{"formula": "tetragonal AgSrAs", "sg": "P4₂/mmc", "xc": "LDA", "remark": "doubtful: it includes the strain energy of another functional's geometry", "energy of formation [eV/atom]": -0.50}
{"formula": "Mo4SeTe7", "sg": "P3m1", "xc": "LDA", "energy of formation [eV/atom]": -0.27}
{"formula": "orthorhombic BaSrZrTiO₆", "sg": "Pmmm", "xc": "SCAN", "remark": "doubtful: it includes the strain energy of another functional's geometry", "energy of formation [eV/atom]": -3.58}
{"formula": "tetragonal WMoO₆", "sg": "P4mm", "xc": "r²SCAN", "energy of formation [eV/atom]": -2.17}
{"formula": "monoclinic Tl₂VO₂F", "sg": "C2/m", "xc": "PBE+U", "energy of formation [eV/atom]": -1.75}
{"formula": "orthorhombic MnSn₂O₅", "sg": "Cmcm", "xc": "PBE+U", "energy of formation [eV/atom]": -2.05}
{"formula": "rhombohedral Sc₂Sb₂SeTe₅", "sg": "R3m", "xc": "PBE+D3(BJ)", "energy of formation [eV/atom]": -0.72}
{"formula": "Fe3GaN", "sg": "Pm-3m", "xc": "WC", "energy of formation [eV/atom]": -0.23}
{"formula": "TiSSe", "sg": "Cm", "xc": "PET-OMat-S (machine-learned potential)", "energy of formation [eV/atom]": -1.18}
{"formula": "In2Ga5P7", "sg": "R3m", "xc": "GGA-PBEsol", "energy of formation [eV/atom]": -0.32}
{"formula": "tetragonal LiSrV₂F₁₁", "sg": "I4/m", "xc": "PBE+U", "energy of formation [eV/atom]": -3.20}
{"formula": "monoclinic Ca₅Zn₂O₇", "sg": "C2/m", "xc": "SevenNet-l3i5 (machine-learned potential)", "energy of formation [eV/atom]": -2.45}
{"formula": "cubic Zr₆NiZn", "sg": "Pm3̄", "xc": "GGA-PBEsol", "energy of formation [eV/atom]": -0.11}
{"formula": "tetragonal Ba₂YNbO₆", "sg": "P4/mmm", "xc": "GGA-PBEsol", "energy of formation [eV/atom]": -3.14}
{"formula": "orthorhombic CsV₃F₁₀", "sg": "Pmma", "xc": "PBE+U", "energy of formation [eV/atom]": -3.20}
{"formula": "tetragonal Mg₅Cd₃S₈", "sg": "P4̄2m", "xc": "GGA-PBEsol", "energy of formation [eV/atom]": -1.12}
{"formula": "hexagonal WVS₄", "sg": "P6̄m2", "xc": "LDA", "remark": "doubtful: it includes the strain energy of another functional's geometry", "energy of formation [eV/atom]": -1.11}
{"formula": "trigonal HgZnS₂", "sg": "P3m1", "xc": "PBE+D3(BJ)", "energy of formation [eV/atom]": -0.58}
{"formula": "monoclinic YScIn₂N₄", "sg": "P2/m", "xc": "GGA-PBEsol", "energy of formation [eV/atom]": -0.88}
{"formula": "In6Te7", "sg": "P21/m", "xc": "GGA-PBE", "remark": "doubtful: it includes the strain energy of another functional's geometry", "energy of formation [eV/atom]": -0.25}
{"formula": "xifengite (Fe₅Si₃)", "experiment": "formation enthalpy -245 kJ/mol (298 K)", "xc": "r²SCAN", "remark": "doubtful: it includes the strain energy of another functional's geometry", "energy of formation [eV/atom]": -0.22}
{"formula": "Zr3C2N", "sg": "P63/mcm", "xc": "PET-OMat-S (machine-learned potential)", "energy of formation [eV/atom]": -1.11}
{"formula": "MoNiSi2", "sg": "P4/mmm", "xc": "GGA-PBEsol", "energy of formation [eV/atom]": -0.38}
{"formula": "Sn2SSe", "sg": "R-3m", "xc": "LDA", "energy of formation [eV/atom]": -0.43}